Calculations on an O vacancy holding one H (charge 0; with one electron trapped on metals) in a-InGaO (In:Ga = 1:5) with LAK on r²SCAN geometries (remark: not checked against measurements; a learned potential made the glass; such forms are almost never the stable ones; some sites may ionize in a larger cell; some sites aren't minima in HSE06; some sites have a separate and much higher structure than the next lower charge's) yield a standard deviation of the whole ESR pattern from In, Ga and H hyperfine splittings (mean over 25 sites) of 231.8 mT, a standard deviation of the whole ESR pattern from In, Ga and H hyperfine splittings (lowest of 25 sites) of 74.6 mT, a standard deviation of the whole ESR pattern from In, Ga and H hyperfine splittings (highest of 25 sites) of 676.6 mT and a scatter (1σ) of the standard deviation of the whole ESR pattern from In, Ga and H hyperfine splittings (over 25 sites) of 169.4 mT.
With r2SCAN, we obtain for an O vacancy holding one H (charge 0; with one electron trapped on metals) in non-crystalline InGaZnO4 (remark: not checked against measurements; a learned potential made the glass; such forms are almost never the stable ones; most sites may ionize in a larger cell; some sites aren't minima in HSE06; some sites ionize in HSE06; some sites have a separate and much higher structure than the next lower charge's) a standard deviation of the whole ESR pattern from In, Ga and H hyperfine splittings (mean over 34 sites) of 314.1 mT, a standard deviation of the whole ESR pattern from In, Ga and H hyperfine splittings (lowest of 34 sites) of 9.8 mT, a standard deviation of the whole ESR pattern from In, Ga and H hyperfine splittings (highest of 34 sites) of 789.6 mT and a scatter (1σ) of the standard deviation of the whole ESR pattern from In, Ga and H hyperfine splittings (over 34 sites) of 232.1 mT.
With LAK on r²SCAN geometries, we obtain for an O vacancy with one H 2.4 Å away (charge 0; as H on metal; the missing O was bonded to 2 In and 1 Zn; the metals nearest to the vacant site are In at 1.8 Å, Zn at 1.8 Å, In at 2.4 Å, In at 3.1 Å and Zn at 3.7 Å) in a-InZnO (In:Zn = 1:2) (remark: not checked against measurements; a learned potential made the glass; this form is never the stable one in HSE06) a standard deviation of the whole ESR pattern from In, Ga and H hyperfine splittings of 279.1 mT, a standard deviation of the whole ESR pattern from In, Ga and H hyperfine splittings (without the nucleus that adds most) of 3.6 mT and a participation ratio of the spin (as a share of a cell of about 160 atoms) of 0.057.
Calculations on an O vacancy (charge +1) in amorphous mixed oxide of indium, gallium and zinc in the atomic proportions 1:2:1 with r2SCAN (remark: not checked against measurements; a learned potential made the glass; such forms are almost never the stable ones; some sites may ionize in a larger cell; some sites aren't minima in HSE06) yield a standard deviation of the whole ESR pattern from In, Ga and H hyperfine splittings (mean over 34 sites) of 188.6 mT, a standard deviation of the whole ESR pattern from In, Ga and H hyperfine splittings (lowest of 34 sites) of 24.6 mT, a standard deviation of the whole ESR pattern from In, Ga and H hyperfine splittings (highest of 34 sites) of 712.6 mT and a scatter (1σ) of the standard deviation of the whole ESR pattern from In, Ga and H hyperfine splittings (over 34 sites) of 179.9 mT.
Calculations on an O vacancy holding one H (charge 0; as H on metal; the missing O was bonded to 2 Ga and 1 Zn; nearest metals Ga at 1.8 Å, Ga at 1.8 Å, Ga at 3.5 Å, Zn at 3.6 Å and Zn at 3.6 Å) in a-GaZnO (Ga:Zn = 1:1) with LAK on r²SCAN geometries (remark: not checked against measurements; a learned potential made the glass; this form is never the stable one in HSE06) yield a standard deviation of the whole ESR pattern from In, Ga and H hyperfine splittings of 181.2 mT, a standard deviation of the whole ESR pattern from In, Ga and H hyperfine splittings (without the nucleus that adds most) of 7.1 mT and a participation ratio of the spin (as a share of a cell of about 160 atoms) of 0.024.
Calculations on an O vacancy holding two H (charge +1; as H2; the missing O was bonded to 2 Ga and 2 Zn; nearest metals Ga at 2.2 Å, Ga at 2.3 Å, Zn at 2.3 Å, Zn at 2.4 Å and Zn at 3.4 Å) in a-GaZnO (Ga:Zn = 2:1) with r2SCAN (remark: not checked against measurements; a learned potential made the glass; this form is never the stable one in HSE06) yield a standard deviation of the whole ESR pattern from In, Ga and H hyperfine splittings of 51.5 mT, a standard deviation of the whole ESR pattern from In, Ga and H hyperfine splittings (without the nucleus that adds most) of 6.0 mT and a participation ratio of the spin (as a share of a cell of about 170 atoms) of 0.056.
With r2SCAN, we obtain for an O vacancy (charge +1; the missing O was bonded to 2 Ga and 1 Zn; nearest metals Ga at 1.9 Å, Zn at 2.3 Å, Ga at 2.4 Å, Zn at 3.1 Å and Ga at 3.5 Å) in amorphous mixed oxide of indium, gallium and zinc in the atomic proportions 1:1:2 (remark: not checked against measurements; a learned potential made the glass; this form is never the stable one in HSE06) a standard deviation of the whole ESR pattern from In, Ga and H hyperfine splittings of 78.3 mT, a standard deviation of the whole ESR pattern from In, Ga and H hyperfine splittings (without the nucleus that adds most) of 8.2 mT and a participation ratio of the spin (as a share of a cell of about 160 atoms) of 0.046.
Calculations on an O vacancy holding one H (charge 0; with one electron trapped on metals) in amorphous In-Ga oxide (In:Ga = 3:1) with r2SCAN (remark: not checked against measurements; a learned potential made the glass; such forms are almost never the stable ones; some sites may ionize in a larger cell) yield a standard deviation of the whole ESR pattern from In, Ga and H hyperfine splittings (mean over 6 sites) of 322.3 mT, a standard deviation of the whole ESR pattern from In, Ga and H hyperfine splittings (lowest of 6 sites) of 70.5 mT, a standard deviation of the whole ESR pattern from In, Ga and H hyperfine splittings (highest of 6 sites) of 654.9 mT and a scatter (1σ) of the standard deviation of the whole ESR pattern from In, Ga and H hyperfine splittings (over 6 sites) of 220.6 mT.
Calculations on an O vacancy with one H 3.7 Å away (charge 0; as H on metal; the missing O was bonded to 3 Ga; the metals nearest to the vacant site are Ga at 1.8 Å, Ga at 1.9 Å, In at 2.7 Å, Ga at 2.9 Å and Ga at 3.8 Å) in a-InGaO (In:Ga = 1:2) with LAK on r²SCAN geometries (remark: not checked against measurements; a learned potential made the glass; this form is never the stable one in HSE06) yield a standard deviation of the whole ESR pattern from In, Ga and H hyperfine splittings of 109.9 mT, a standard deviation of the whole ESR pattern from In, Ga and H hyperfine splittings (without the nucleus that adds most) of 16.5 mT and a participation ratio of the spin (as a share of a cell of about 180 atoms) of 0.033.
Calculations on an O vacancy with one H 2.4 Å away (charge 0; as H on metal; the missing O was bonded to 2 In, 1 Ga and 1 Zn; the metals nearest to the vacant site are In at 2.0 Å, In at 2.1 Å, Ga at 2.2 Å, Zn at 2.5 Å and Zn at 3.6 Å) in amorphous In-Ga-Zn oxide (In:Ga:Zn = 1:3:2) with LAK on r²SCAN geometries (remark: not checked against measurements; a learned potential made the glass; this form is never the stable one in HSE06) yield a standard deviation of the whole ESR pattern from In, Ga and H hyperfine splittings of 481.5 mT, a standard deviation of the whole ESR pattern from In, Ga and H hyperfine splittings (without the nucleus that adds most) of 66.4 mT and a participation ratio of the spin (as a share of a cell of about 170 atoms) of 0.037.
With HSE06 on r²SCAN geometries, we obtain for an O vacancy holding one H (charge 0; as H on metal; the missing O was bonded to 1 Ga and 3 Zn; nearest metals Zn at 1.7 Å, Zn at 2.0 Å, Zn at 2.1 Å, Ga at 2.2 Å and Zn at 3.3 Å) in a-GaZnO (Ga:Zn = 1:2) (remark: not checked against measurements; a learned potential made the glass; this form is never the stable one in HSE06) a standard deviation of the whole ESR pattern from In, Ga and H hyperfine splittings of 23.6 mT, a standard deviation of the whole ESR pattern from In, Ga and H hyperfine splittings (without the nucleus that adds most) of 2.4 mT and a participation ratio of the spin (as a share of a cell of about 160 atoms) of 0.068.
Calculations on an O vacancy holding one H (charge 0; as H on metal; the missing O was bonded to 2 In and 2 Zn; nearest metals Zn at 1.8 Å, In at 2.1 Å, Zn at 2.5 Å, In at 2.5 Å and Zn at 3.7 Å) in amorphous In-Ga-Zn oxide (In:Ga:Zn = 3:1:1) with HSE06 on r²SCAN geometries (remark: not checked against measurements; a learned potential made the glass; it may ionize in a larger cell; this form is never the stable one in HSE06) yield a standard deviation of the whole ESR pattern from In, Ga and H hyperfine splittings of 152.3 mT, a standard deviation of the whole ESR pattern from In, Ga and H hyperfine splittings (without the nucleus that adds most) of 23.1 mT and a participation ratio of the spin (as a share of a cell of about 170 atoms) of 0.021.